Computed values

* Ru in P63/mmc, jump of one solute Co atom into a neighboring Ru vacancy, 2.64 Å jump with fractional vector 0.33, 0.67, 0.5: PBEsol + a wind-force scattering model (remark: the same calculation in r2SCAN missed its lab check; the functionals differ widely; its sign is often wrong in transition metals) wind effective valence times resistivity, K, with the current parallel to the atomic jump (negative sign for a wind force along the electron flow) 92 μΩ cm
* Ir in Fm-3m, jump of one solute Ga atom into a neighboring Ir vacancy, 2.72 Å jump with fractional vector 0, 0.5, 0.5: RPBE + a wind-force scattering model (remark: the same calculation in r2SCAN missed its lab check; its sign is often wrong in transition metals) wind effective valence times resistivity, K, with the current parallel to the atomic jump (negative sign for a wind force along the electron flow) 42 μΩ cm